MACE-MPA-0 (machine-learned potential) gives Al2B4P3N3 (space group C2) (remark: doubtful: the cell and its end members may not have kept one structure) a formation energy referenced to the I-4m2 phases of AlB2N3 and AlB2P3 of 362.9 meV atom⁻¹.